Simulation summary

a bilayer of WSSe (S-W-Se from the bottom) in AbA CbC stacking (registry given bottom first, anions in caps) was studied in optB86b-vdW (remark: not checked against measurements), where its electrostatic potential of the top vacuum region relative to the bottom one equals 1361.7 mV, its in-plane rigid-layer mode frequency equals 11.1 1/cm and its interlayer breathing mode of rigid layers equals 24.9 1/cm.

an antiparallel bilayer of Bi2Se3 on InSe in AbbA CbAcB stacking (stacking listed bottom to top, anions in uppercase, layers strained to a common in-plane lattice constant) was studied in rev-vdW-DF2 (remark: not checked against measurements), where its electrostatic potential of the top vacuum region relative to the bottom one equals -5.2 mV, its in-plane rigid-layer mode frequency equals 14.4 1/cm and its interlayer breathing mode of rigid layers equals 21.0 1/cm.

a bilayer of α-In2Se3 (fourfold side down) in AbBcA CaAbC stacking (sites lettered from the bottom, anions in capitals) was studied in HSE06-D3(BJ) on r2SCAN+rVV10 geometries (remark: not checked against measurements; a layer's own planes slip at some shifts, so it may keep its form only by symmetry), where its electrostatic potential of the top vacuum region relative to the bottom one equals -2778.9 mV.

Within optB86b-vdW, an antiparallel HfS$_2$ homobilayer with the stacking sequence AbC AcB (+4% in-plane biaxial strain, sites labeled bottom to top, uppercase for anions and lowercase for cations) (remark: not checked against measurements) is found to have an electrostatic potential of the top vacuum region relative to the bottom one of 2.5 mV, an in-plane rigid-layer mode frequency of 13.7 1/cm, an interlayer breathing mode of rigid layers of 30.8 1/cm and a mean on-site electrostatic potential of the top layer with respect to that of the bottom layer of -1.4 mV.

Within HSE06-D3(BJ) on r2SCAN+rVV10 geometries, a bilayer of H-WSTe (S-W-Te from the bottom) on WSe2 in AbA BcB stacking (sites lettered from the bottom, anions in capitals, strained to a common lattice) (remark: not checked against measurements) is found to have an electrostatic potential of the top vacuum region relative to the bottom one of 1410.9 mV.

Within optB86b-vdW, an antiparallel bilayer of PtSe2 on HfS2 in AbC AcB stacking (sites lettered from the bottom, anions in capitals, strained to a common lattice) (remark: not checked against measurements) is found to have an electrostatic potential of the top vacuum region relative to the bottom one of -18.4 mV, an in-plane rigid-layer mode frequency of 14.3 1/cm and an interlayer breathing mode of rigid layers of 28.8 1/cm.

a 4-layer stack of BN in Ab Bc Ca Ac stacking (sites lettered from the bottom, anions in capitals) was studied in HSE06-D3(BJ) on r2SCAN+rVV10 geometries (remark: not checked against measurements), where its electrostatic potential of the top vacuum region relative to the bottom one equals 230.6 mV and its perpendicular 2D polarization P$_⊥$ (positive from bottom to top) equals 2.042 pC/m.

Within HSE06-D3(BJ) on r2SCAN+rVV10 geometries, an antiparallel bilayer of SnSe2 in AbC AcB stacking (under a vertical pressure of 4 GPa, sites lettered from the bottom, anions in capitals) (remark: not checked against measurements) is found to have an electrostatic potential of the top vacuum region relative to the bottom one of 50.4 mV.

a 5-layer stack of GaSe in AbbA BccB CaaC AbbA BccB stacking (registry given bottom first, anions in caps) was studied in HSE06-D3(BJ) on r2SCAN+rVV10 geometries (remark: not checked against measurements), where its electrostatic potential of the top vacuum region relative to the bottom one equals -62.1 mV and its perpendicular 2D polarization P$_⊥$ (positive from bottom to top) equals -0.550 pC/m.

Within optB86b-vdW, an antiparallel bilayer of PtS2 on HfS2 in AbC CbA stacking (stacking listed bottom to top, anions in uppercase, layers strained to a common in-plane lattice constant) (remark: not checked against measurements) is found to have an electrostatic potential of the top vacuum region relative to the bottom one of 119.4 mV.

Within rev-vdW-DF2, monolayer HfS$_2$ on monolayer H-MoTe$_2$ in antiparallel AbA BaC stacking (stacking listed bottom to top, anions in uppercase, layers strained to a common in-plane lattice constant) (remark: not checked against measurements; rough, as the gap is nearly or fully closed) is found to have an electrostatic potential of the top vacuum region relative to the bottom one of -282.6 mV, an in-plane rigid-layer mode frequency of 12.5 1/cm and an interlayer breathing mode of rigid layers of 28.5 1/cm.

a bilayer of α-In2Se3-type In2S3 (fourfold side down) midway between AbBcA BcCaB and AbBcA CaAbC stacking (registry given bottom first, anions in caps) was studied in optB86b-vdW (remark: not checked against measurements; rough, as the gap is nearly or fully closed; a layer's own planes slip at some shifts, so it may keep its form only by symmetry), where its electrostatic potential of the top vacuum region relative to the bottom one equals -2593.7 mV.

a parallel bilayer of GaSe-type AlS on H-MoTe2 in AbA BccB stacking (stacking listed bottom to top, anions in uppercase, layers strained to a common in-plane lattice constant) was studied in HSE06-D3(BJ) on r2SCAN+rVV10 geometries (remark: not checked against measurements), where its electrostatic potential of the top vacuum region relative to the bottom one equals 61.5 mV.

the MoSe$_2$ (bottom)/MoSSe (top) bilayer with stacking sequence AbA BcB and S-Mo-Se planes in ascending order (stacking listed bottom to top, anions in uppercase, layers strained to a common in-plane lattice constant) was studied in rev-vdW-DF2 in Quantum ESPRESSO on VASP's geometries (remark: not checked against measurements; a Janus layer's step is sensitive to this code's pseudopotentials), where its electrostatic potential of the top vacuum region relative to the bottom one equals 491.4 mV.

Within rev-vdW-DF2, 3R-stacked bilayer MoSe$_2$ (AbA BcB) (0.5 GPa out-of-plane compression, bottom-to-top site notation, anions capitalized) (remark: not checked against measurements) is found to have an electrostatic potential of the top vacuum region relative to the bottom one of -61.7 mV, an in-plane rigid-layer mode frequency of 19.5 1/cm, an interlayer breathing mode of rigid layers of 32.7 1/cm, an E$_{VB}$(K) − E_(VB−1)(K) of 68 meV and a mean on-site electrostatic potential of the top layer with respect to that of the bottom layer of -58.7 mV.

5L-WS$_2$ (AbA BcB CaC AbA BcB) (registry given bottom first, anions in caps) was studied in HSE06-D3(BJ) on r2SCAN+rVV10 geometries (remark: not checked against measurements), where its electrostatic potential of the top vacuum region relative to the bottom one equals -195.3 mV and its perpendicular 2D polarization P$_⊥$ (positive from bottom to top) equals -1.729 pC/m.